DFT (r2SCAN) gives HoCuPH in P4/nmm a Seebeck coefficient at zero doping and T = 300 K supported by both carrier scattering models of -24 uV/K.